formula; system; method; remark; Ea for desorption of the gaseous product (Arrhenius, 250 °C) [eV]; log10(k_des/s⁻¹) of the gaseous product at 250 °C
non-crystalline SiO₂ with 4.1 surface OH groups per square nanometer; "reaction O-H* + Ru(dmpd)2 → O-Ru(dmpd)* + Hdmpd (Ru(dmpd)2 = bis(2,4-dimethylpentadienyl)ruthenium) at a full inhibitor layer of bis(dimethylamino)dimethylsilane (bound by SiMe2(NMe2)2 + H* → SiC4H12N* + C2H7N; 2.1 per nm²), supercell area 1.45 nm², p_gas = 10 Pa"; transition-state theory on ωB97M-V//r2SCAN+rVV10; "not checked against measurements; one patch of a glass that a learned potential made; the separated products may be too high; the slab has a lower form; with estimated vibrations"; 0.96; 10.4
a-Si₃N₄ with an areal density of 4.3 per nm² for NH₂ and 4.3 per nm² for NH; reaction N-H* + HfCpCl3 → N-Hf(C5H5)Cl2* + HCl (HfCpCl3 = trichloro(cyclopentadienyl)hafnium), supercell area 1.16 nm², p_gas = 10 Pa; transition-state theory on rev-vdW-DF2//r2SCAN+rVV10; "not checked against measurements; its edge-sharing tetrahedra may be unusually reactive; one patch of a glass that a learned potential made; the adsorbed by-product has given its proton to another atom; the slab has a lower form"; 0.44; 12.3